DFT results

r2SCAN+rVV10 run on amorphous Si4O5N2, reaction Si-N + HCl → Si-Cl + H-N of one molecule with one Si-N bond, at one 1.84 Å bond picked for a low product, with the attacked Si bonded to 3 O and 1 N, and the leaving N to 3 Si at angles of 110° and 142° to the bond, in the product (remark: a learned potential made the glass) finished: Si(attacked)–N(leaving) distance = 3.62 Å, distance of the molecule's chlorine atom from the attacked silicon atom = 2.03 Å, r(Cl_mol···H_transferred) = 2.57 Å, N···H distance (leaving atom to transferred atom) = 1.01 Å